{"formula": "BaGeS2", "sg": "P21/c", "case": "at 300 K", "xc": "r²SCAN+rVV10", "a-axis lattice thermal conductivity of a single 100 nm grain [W m-1 K-1]": 1.0, "κL along b in a single 100 nm grain [W m-1 K-1]": 0.50, "c-axis lattice thermal conductivity of a single 100 nm grain [W m-1 K-1]": 1.1}
{"formula": "monoclinic Bi2NiZrO6", "sg": "P21/c", "case": "T/K = 300", "xc": "r²SCAN+U", "a-axis lattice thermal conductivity of a single 100 nm grain [W m-1 K-1]": 1.5, "κL along b in a single 100 nm grain [W m-1 K-1]": 1.4, "c-axis lattice thermal conductivity of a single 100 nm grain [W m-1 K-1]": 1.4}
{"formula": "rhombohedral Cr4Se3S3", "sg": "R3", "case": "T/K = 300", "xc": "r²SCAN", "a-axis lattice thermal conductivity of a single 100 nm grain [W m-1 K-1]": 5.9, "κL along b in a single 100 nm grain [W m-1 K-1]": 5.9, "c-axis lattice thermal conductivity of a single 100 nm grain [W m-1 K-1]": 3.6}
{"formula": "Sr5Al2As6", "sg": "Pbam", "case": "at 300 K", "xc": "r²SCAN+rVV10", "a-axis lattice thermal conductivity of a single 100 nm grain [W m-1 K-1]": 1.7, "κL along b in a single 100 nm grain [W m-1 K-1]": 1.3, "c-axis lattice thermal conductivity of a single 100 nm grain [W m-1 K-1]": 2.6}
{"formula": "CuHgInTe3", "sg": "Cm", "case": "at 300 K", "xc": "r²SCAN+rVV10", "a-axis lattice thermal conductivity of a single 100 nm grain [W m-1 K-1]": 0.80, "κL along b in a single 100 nm grain [W m-1 K-1]": 1.4, "c-axis lattice thermal conductivity of a single 100 nm grain [W m-1 K-1]": 0.76}
{"formula": "tetragonal Li2BeSiTe4", "sg": "I-4", "case": "T/K = 300", "xc": "r²SCAN+rVV10", "a-axis lattice thermal conductivity of a single 100 nm grain [W m-1 K-1]": 3.1, "κL along b in a single 100 nm grain [W m-1 K-1]": 3.1, "c-axis lattice thermal conductivity of a single 100 nm grain [W m-1 K-1]": 3.6}
{"formula": "orthorhombic CuScZrS4", "sg": "Imma", "case": "T/K = 600", "xc": "r²SCAN", "a-axis lattice thermal conductivity of a single 100 nm grain [W m-1 K-1]": 1.8, "κL along b in a single 100 nm grain [W m-1 K-1]": 1.7, "c-axis lattice thermal conductivity of a single 100 nm grain [W m-1 K-1]": 1.6}
{"formula": "orthorhombic Mg14NiMnO16", "sg": "Pmmm", "case": "T/K = 300", "xc": "r²SCAN+U", "a-axis lattice thermal conductivity of a single 100 nm grain [W m-1 K-1]": 14, "κL along b in a single 100 nm grain [W m-1 K-1]": 13, "c-axis lattice thermal conductivity of a single 100 nm grain [W m-1 K-1]": 11}
{"formula": "Ba6Sc2W3O18", "sg": "R-3m", "case": "at 600 K", "xc": "r²SCAN", "a-axis lattice thermal conductivity of a single 100 nm grain [W m-1 K-1]": 1.9, "κL along b in a single 100 nm grain [W m-1 K-1]": 1.9, "c-axis lattice thermal conductivity of a single 100 nm grain [W m-1 K-1]": 1.5}
{"formula": "rhombohedral NaSmTe2", "sg": "R-3m", "case": "T/K = 300", "xc": "r²SCAN+rVV10", "a-axis lattice thermal conductivity of a single 100 nm grain [W m-1 K-1]": 2.2, "κL along b in a single 100 nm grain [W m-1 K-1]": 2.2, "c-axis lattice thermal conductivity of a single 100 nm grain [W m-1 K-1]": 0.95}
{"formula": "trigonal ytterbium(II) iodide", "sg": "P-3m1", "case": "T/K = 300", "xc": "r²SCAN+rVV10", "a-axis lattice thermal conductivity of a single 100 nm grain [W m-1 K-1]": 1.9, "κL along b in a single 100 nm grain [W m-1 K-1]": 1.9, "c-axis lattice thermal conductivity of a single 100 nm grain [W m-1 K-1]": 0.41}
{"formula": "Cr2SnTeO8", "sg": "Cmmm", "case": "at 300 K", "xc": "r²SCAN+U", "a-axis lattice thermal conductivity of a single 100 nm grain [W m-1 K-1]": 16, "κL along b in a single 100 nm grain [W m-1 K-1]": 13, "c-axis lattice thermal conductivity of a single 100 nm grain [W m-1 K-1]": 24}